Simulation summary

Calculations on BaMg2PNO8 (P3) with MACE-MPA-0+D3(BJ) (machine-learned potential) yield a formation energy of -2.19 eV per atom. Calculations on Ru2PtCuAl2 (Cmmm) with MACE-MPA-0 (machine-learned potential) yield a formation energy of -0.50 eV per atom. Calculations on La<sub>2</sub>PSe (C2/c) with optPBE-vdW (remark: doubtful: it includes the strain energy of another functional's geometry) yield a formation energy of -1.92 eV per atom. Calculations on Ti<sub>2</sub>Ba<sub>3</sub>O<sub>6</sub> (I4/mmm) with SevenNet-l3i5 (machine-learned potential) yield a formation energy of -2.82 eV per atom. With DFT (LDA), we obtain for AlInS<sub>3</sub> (C2/m) a formation energy of -0.87 eV per atom. With DFT (PBEsol), we obtain for AgKCsSb (Ama2) a formation energy of -0.36 eV per atom. Calculations on CdCu<sub>2</sub>SiS<sub>3</sub>Se (Cm) with r2SCAN-L (remark: doubtful: it includes the strain energy of another functional's geometry) yield a formation energy of -0.56 eV per atom. Calculations on Fe<sub>5</sub>ZrHf<sub>4</sub> (P4/mmm) with SCAN+rVV10 (remark: doubtful: it includes the strain energy of another functional's geometry) yield a formation energy of -0.28 eV per atom. With hybrid DFT (HSE06), we obtain for La<sub>2</sub>CaTe<sub>3</sub> (P-3m1) (remark: doubtful: it includes the strain energy of another functional's geometry) a formation energy of -1.81 eV per atom. Calculations on ScLaO<sub>3</sub> (P-6m2) with DFT (PBEsol) yield a formation energy of -3.27 eV per atom. Calculations on V<sub>2</sub>Nb<sub>4</sub>TaN<sub>7</sub> (P-6m2) with DFT (PBEsol) yield a formation energy of -1.29 eV per atom. Calculations on Ba3Rh3CuIr2Sn6 (F222) with DFT (PBEsol) (remark: doubtful: it relaxed to a cell whose proportions differ from the given one's by over 8%) yield a formation energy of -0.48 eV per atom. Calculations on In<sub>2</sub>Ag<sub>2</sub>SeTe<sub>3</sub> (C2) with MS0 yield a formation energy of -0.33 eV per atom. With DFT (PBEsol), we obtain for Co<sub>3</sub>Si (I4/mcm) a formation energy of -0.33 eV per atom. With DFT (PBEsol), we obtain for AlMn<sub>2</sub>Mo (Fm-3m) a formation energy of -0.20 eV per atom. Calculations on CrMo<sub>8</sub> (I4/mmm) with r2SCAN-L (remark: doubtful: it includes the strain energy of another functional's geometry) yield a formation energy of 0.04 eV per atom. Calculations on Pd<sub>5</sub>Y<sub>2</sub>Si<sub>2</sub> (P4/mmm) with hybrid DFT (HSE06) (remark: doubtful: it includes the strain energy of another functional's geometry) yield a formation energy of -1.12 eV per atom. Calculations on BaSiGe (P2/c) with vdW-DF2 (remark: doubtful: it includes the strain energy of another functional's geometry) yield a formation energy of -0.37 eV per atom. With DFT (r2SCAN), we obtain for Cu<sub>3</sub>Co (C2/m) a formation energy of 0.12 eV per atom. With DFT (r2SCAN), we obtain for Hf<sub>2</sub>Si (I4/mcm) a formation energy of -0.79 eV per atom. As measured, Hf2Si (I4/mcm) has a formation enthalpy of -188.3 kJ/mol. Calculations on CaNaP (F-43m) with DFT (LDA) (remark: doubtful: it includes the strain energy of another functional's geometry) yield a formation energy of -0.86 eV per atom. Calculations on ZnTe (P63mc) with PET-OMat-S+D3(BJ) (machine-learned potential) yield a formation energy of -0.39 eV per atom. In experiments on ZnTe (zincblende, F-43m), the formation enthalpy is -119.2 kJ/mol, or -0.6177 eV/atom (298 K). With DFT (LDA), we obtain for Zn<sub>3</sub>Ni<sub>4</sub>Ge (I4/mmm) (remark: doubtful: it includes the strain energy of another functional's geometry) a formation energy of -0.32 eV per atom. Calculations on Co3Ag2Cu2 (I4mm) with BLYP (remark: doubtful: it includes the strain energy of another functional's geometry) yield a formation energy of 0.31 eV per atom. With hybrid DFT (HSE06), we obtain for Cu<sub>2</sub>HfSc<sub>3</sub> (P4/mmm) (remark: doubtful: it includes the strain energy of another functional's geometry) a formation energy of -0.15 eV per atom. Calculations on V<sub>8</sub>Ta<sub>3</sub>Hf (P3m1) with TM (remark: doubtful: it includes the strain energy of another functional's geometry) yield a formation energy of -0.09 eV per atom. Calculations on SnZr<sub>3</sub>O<sub>8</sub> (Immm) with MACE-MPA-0 (machine-learned potential) yield a formation energy of -3.04 eV per atom. With SevenNet-l3i5+D3(BJ) (machine-learned potential), we obtain for Sn<sub>2</sub>Sr<sub>3</sub>GeF<sub>18</sub> (R32) a formation energy of -3.13 eV per atom. Calculations on Al<sub>6</sub>Ni<sub>2</sub>Rh<sub>3</sub>Pt (I4mm) with r2SCAN+rVV10 yield a formation energy of -0.95 eV per atom. Calculations on Ir<sub>4</sub>YGe<sub>6</sub> (I-42m) with DFT (PBEsol) yield a formation energy of -0.51 eV per atom. Calculations on Cr8Ru5 (R-3m) with DFT (PBEsol) yield a formation energy of 0.10 eV per atom. With MS-PBEl, we obtain for TiCoAl (Cmcm) (remark: doubtful: it includes the strain energy of another functional's geometry) a formation energy of -0.49 eV per atom.